Simulation summary

Formula  Symmetry  System  Functional  γ_surf [J m-2]
(01-18)-oriented Cd1 Mg1 S1 Te1 surface  No. 160  -  r2SCAN+rVV10  0.40
(410)-oriented Ag1 As1 Ca1 surface  No. 62  -  DFT (r2SCAN)  0.73
Ti4ZnBi2  I4/mcm  (411) surface  DFT (r2SCAN)  1.19
(100)-oriented Be1 Cd1 P4 Sn2 surface  No. 82  -  DFT (r2SCAN)  0.84
(001)-oriented gadolinium oxide chloride surface  No. 129  -  DFT (r2SCAN)  0.20
FePSe  P21/c  (100) surface, no spin  DFT (r2SCAN)  0.70
R-Nb2O5  C2/m  (001) surface  DFT (r2SCAN)  0.62
(01-18)-oriented Al1 Cd1 Sb1 Te1 surface  No. 160  -  DFT (r2SCAN)  0.43
Pd7Ag  Fm-3m  (111) surface  DFT (r2SCAN)  1.46
Ca4S3  I-43d  (211) surface  r2SCAN+rVV10  0.37
(210)-oriented Al1 Fe4 Zr1 surface  No. 216  -  DFT (r2SCAN)  2.22
(10-17)-oriented Bi1 Mg2 N1 surface  No. 166  -  DFT (r2SCAN)  0.63